Na2AgSb (space group Cmcm); HSE06; calculated direct band gap: 1.15 eV; calculated electronic band gap E_g with SOC included: 1.02 eV